First-principles data

According to MACE-MPA-0 (machine-learned potential), Mo2RuCo (P3m1) has a lowest optical phonon frequency at Γ (imaginary shown as negative) of 46.95 cm-1.
According to GGA-PBEsol, InScAl4N6 (P3m1) (lattice parameters set to InGaAl4N6 values) has a ⟨d_NN⟩ of 1.901 Å and an average distance from the Sc site to its 4 nearest neighbors of 2.018 Å.